zinc(II) oxide [P6_3mc, no. 186], wurtzite structure, under a constant hydrostatic pressure of 8 GPa, in tension along [0001], other stresses relaxed, stress and strain counted from the hydrostatic state / DFT (r2SCAN) / bond distance r_Zn–O (bond with the largest elongation, ε_tensile = 12.5%): 1.994 angstrom / bond distance r_Zn–O (bond with the largest elongation, ε_tensile = 15%): 2.020 angstrom / bond distance r_Zn–O (bond with the largest elongation, ε_tensile = 17.5%): 2.053 angstrom / bond distance r_Zn–O (bond with the largest elongation, ε_tensile = 20%): 2.103 angstrom / bond distance r_Zn–O (bond with the largest elongation, ε_tensile = 22.5%): 2.189 angstrom / bond distance r_Zn–O (bond with the largest elongation, ε_tensile = 23.8%): 2.253 angstrom